Simulation summary

Q: What does r2SCAN+rVV10 give for the reaction GeH4(g) + Cl* → H* + GeH3Cl(g) (exchange with a surface group; the two bonds swap partners) at a surface Si atom on biaxially strained Cl-covered Si(001)-(2×1), ε = +3.0% (2.51 nm² supercell)?
A: The transition-state interatomic distance of the H–Si bond made in the reaction is 1.58 Å, the transition-state interatomic distance of the Ge–Cl bond made in the reaction is 2.65 Å, the d(H–Ge) at the TS (bond cleaved) is 1.82 Å, the d(Si–Cl) at the TS (bond cleaved) is 2.63 Å and the lower bound on the magnitude of the imaginary frequency at the transition state is 244 cm-1.